Calculated properties

HSE06 on r²SCAN geometries predicts that an In atom (neighbours O at 2.07, 2.11, 2.12, 2.16 and 2.19 Å; nearest metal Zn at 2.97 Å; 4.34 Å from the defect) at an O vacancy (charge +1; the missing O was bonded to 1 In, 1 Ga and 2 Zn; nearest metals Ga at 1.6 Å, In at 2.1 Å, Zn at 2.5 Å, Zn at 2.5 Å and Zn at 3.7 Å) in InGaZnO4 (amorphous, quench rate = 3 K/ps) (remark: a learned potential made the glass; this form is never the stable one in HSE06) has a local s spin magnetization inside the PAW sphere of 0.003 electrons, a p-projected spin density integrated over the atomic PAW sphere of 0.002 electrons and a d-projected spin population within the atomic PAW sphere of 0.001 electrons.